Calculated properties

β-Si3N4(0001) with 6.0 NH2 and 6.0 NH per nm², etch step (*N)2(*NH)Si(OH) + H2O(g) → (*N)2Si(OH)2···*NH2 (H2O adding across the Si-N back bond (to *NH), with a neighbouring group of the surface as the proton's relay), 1.50 nm² cell by transition-state theory on HSE06-D3(BJ)//r²SCAN+rVV10 with a CCSD(T) cluster correction (remark: r2SCAN+rVV10 missed its lab check on barriers) -> log10(r/s⁻¹) for barrier crossing per vacant site from the gas at 1 Torr and 25 °C -28.3, log10(r/s⁻¹) for barrier crossing per vacant site from the gas at 1 Torr and 250 °C -15.7, log10(r/s⁻¹) for barrier crossing per vacant site from the gas at 1 Torr and 600 °C -8.9, log10 of the rate constant in s⁻¹ for reaction from the adsorbed state at 25 °C -26.0, log10 of the rate constant in s⁻¹ for reaction from the adsorbed state at 250 °C -10.2, log10 of the rate constant in s⁻¹ for reaction from the adsorbed state at 600 °C -1.9
Si(OSiH₃)₃–CH₃ + H₃PO₄ (aqueous Si–C cleavage, low-k organosilicate cluster model), 3 further explicit waters, etchant at 1 mol/L, direct path with no adduct by PBE0-D3(BJ)/SMD//B3LYP-D4 (remark: this method missed its lab check) -> effective activation Gibbs energy at 25 °C (maximum rise above the lowest preceding minimum, reactants included) 186.7 kJ mol⁻¹, log10(k_Eyring/s⁻¹) per bond at 25 °C with 1 mol/L etchant -19.9
Cu₂O(100) with bridging OH at an areal density of 5.6/nm², standing in for copper's native oxide, reaction O-H* + Ru(PhEt)(Et-chd) → O-Ru(PhEt)(Et-chd·H)* (Ru(PhEt)(Et-chd) = (1-ethyl-1,4-cyclohexadiene)(ethylbenzene)ruthenium), 1.43 nm² cell by HSE06-D3(BJ)//r²SCAN+rVV10 (remark: r2SCAN+rVV10 missed its lab check on barriers; a lower path may exist; crowded by its periodic images) -> activation energy Ea referenced to the adsorbed state 2.04 eV
amorphous In-Zn oxide (In:Zn = 1:3), Zn atom (bonded to 4 O; 3.49 Å from the defect) at an O vacancy holding one H (charge +1; as H on metal; the missing O was bonded to 1 In and 3 Zn; nearest metals Zn at 1.9 Å, In at 2.1 Å, Zn at 2.3 Å, Zn at 2.8 Å and Zn at 3.2 Å) by HSE06 on r²SCAN geometries (remark: such values missed their lab check; a learned potential made the glass) -> nuclear quadrupole coupling constant C_Q of ⁶⁷Zn 29.7 MHz
m-hafnium(IV) oxide, Bi-for-Hf substitution (BiHf), net spin 0 μB at charge +1 and 1 μB at charge 0 by DD-r²SCAN (remark: one charge is never the lowest (negative U); such values missed their lab check) -> Franck–Condon shift dFC in charge state +1, from the geometry of charge state 0 1.11 eV, dimensionless Huang–Rhys coupling constant S for the defect relaxing in charge state +1 from its charge 0 geometry 18, energy of the effective phonon mode at charge +1, 1D configuration coordinate for the +1/0 transition 55 meV, Franck–Condon shift dFC in charge state 0, from the geometry of charge state +1 1.21 eV, dimensionless Huang–Rhys coupling constant S for the defect relaxing in charge state 0 from its charge +1 geometry 21, energy of the effective phonon mode at charge 0, 1D configuration coordinate for the +1/0 transition 52 meV
reaction Ir(cod)* + O* → Ir* + cyclo[CH(O)CH2CH2CHCHCH2CH2CH]* on Ir(111), cod: 1,5-cyclooctadiene by harmonic transition-state theory on optB88-vdW//rev-vdW-DF2 (remark: the same calculation in rev-vdW-DF2 missed its lab check on barriers; only an estimate, as no saddle converged) -> log10 of the site-normalized forward rate constant in s⁻¹ at unit coverages, 200 °C -19.5, log10 of the site-normalized forward rate constant in s⁻¹ at unit coverages, 300 °C -13.9, log10 of the site-normalized forward rate constant in s⁻¹ at unit coverages, 400 °C -10.0, 300 °C reverse rate constant per site at unit coverages, log10(k/s⁻¹) 2.0
gallium monophosphide, Ta-for-Ga substitution (TaGa) by HSE06 (remark: a charge may not be stable) -> highest stable defect charge state 2 e
amorphous In-Ga-Zn oxide (In:Ga:Zn = 3:1:2), O atom (neighbours Zn at 1.94 Å (which has 4 O), In at 2.08 Å (5 O), In at 2.13 Å (5 O); 2.63 Å from the defect) at an O vacancy holding two H (charge 0; as two H on metals; the missing O was bonded to 4 In; nearest metals In at 1.9 Å, In at 2.2 Å, In at 2.4 Å, In at 2.4 Å and Ga at 3.4 Å) by HSE06 on r²SCAN geometries (remark: such values missed their lab check; a learned potential made the glass) -> electric quadrupole coupling constant C_Q of the O-17 nucleus 5.63 MHz, quadrupolar asymmetry parameter ηQ 0.36
thermal ALD of Ru on Ru(0001) from Ru(C6H6)(chd), then N2O, doses: 10 Pa for 2 s then 100 Pa for 10 s, with 5 s purges, chd: 1,3-cyclohexadiene by a mean-field microkinetic model on rev-vdW-DF2 (worse than guessing on published processes) (remark: this model missed its lab check; the model has no sink for the precursor's carbon, so any that stays limits growth; rests on which adsorbates are assumed to crowd each other; the precursor may go on decomposing, so the real window may end far lower; the film may be impure) -> T_low of the atomic layer deposition window, scanned from 50 to 400 °C 325 °C
dissociative electron attachment to gas-phase ReH₃ yielding ReH₂⁻ + H by ωB97M-V//ωB97X-D3(BJ) (remark: not checked against measurements; a ground state's spin is unsure) -> reaction threshold energy from thermochemistry at 0 K 1.11 eV
dried a-SiO₂ with strained, exposed Si atoms and 1.4 free OH groups per nm², Si atom (in C4H13N2Si; bonded to H and 2 N, and to O of the surface) of reacted SiH(NMe2)3 (split into C4H13N2Si (on O) and C2H6N (on Si)), coverage 0.69 per nm² by PBEsol ΔSCF on r²SCAN+rVV10 geometries (remark: not checked against measurements; one small patch, and a learned potential made the glass; the surface is metastable, as it has a lower form; other products may be lower) -> core-level Si 2p3/2 binding-energy shift (relative to Si bonded to H and 3 N in gaseous SiH(NMe2)3) 0.91 eV
wurtzite ZnO [P63mc], Cu on Zn's site, charge +1, spin 1, about C1 symmetry, nucleus: O with 1 Cu at 1.89 Å and 3 Zn at 2.03 to 2.04 Å, 1.89 Å from the atom with the most spin, mean of 2 alike by r²SCAN on HSE06 geometries (remark: in a test radical the isotropic part was over 25% off the all-electron value) -> ¹⁷O A_iso -26.3 MHz, anisotropic ¹⁷O hyperfine coupling constant b (A∥ = a + 2b) -15.7 MHz
Ar + Pb system (two neutral atoms in free space), lowest electronic state found, head-on collision, by centre-of-mass energy by scalar-relativistic ωB97M-V (remark: not checked against measurements) -> closest-approach distance at 300 eV 0.882 Å, closest-approach distance at 1000 eV 0.634 Å, closest-approach distance at 3000 eV 0.4426 Å
gaseous GaMe(hfac), name: (hexafluoroacetylacetonato)(methyl)gallium by ωB97M-V//ωB97X-D3(BJ) (remark: a ground state's spin is unsure) -> contribution of gallium 4p atomic orbitals to the molecular orbital holding the excess electron in the relaxed anion 34 %, contribution of gallium 4s atomic orbitals to the molecular orbital holding the excess electron in the relaxed anion 28 %, contribution of carbon 2p atomic orbitals to the molecular orbital holding the excess electron in the relaxed anion 14 %, contribution of oxygen 2p atomic orbitals to the molecular orbital holding the excess electron in the relaxed anion 10 %, added-electron orbital character not attributable to occupied free-atom shells (geometry-optimized anion) 7 %, excess-electron orbital RMS radius (optimised anion) 2.0 Å
formation of CH₄ and SiF₂(OH)₂ from SiF(OH)₂(CH₃) and HF in aqueous solution, undissociated molecules at 1 mol/L in pure water, no explicit solvent by PBE0-D3(BJ)/SMD//B3LYP-D4 (remark: checked against only a few measurements; the continuum hydrates HF too weakly) -> Gibbs free energy change for the reaction at 25 °C -116.4 kJ mol⁻¹
bare Cu(111), triethylaluminium adsorbed, 0.88 nm² cell by transition-state theory on r²SCAN+rVV10 (remark: crowded by its periodic images) -> activation energy for molecular desorption from the Arrhenius equation at 250 °C 1.41 eV, log10 of the pre-exponential factor for molecular desorption in s⁻¹ at 250 °C 18.4, lg(k_des/s⁻¹), molecular desorption, T = 150 °C 1.6, lg(k_des/s⁻¹), molecular desorption, T = 250 °C 4.8, lg(k_des/s⁻¹), molecular desorption, T = 350 °C 7.0, lg(k_des/s⁻¹), molecular desorption, T = 450 °C 8.5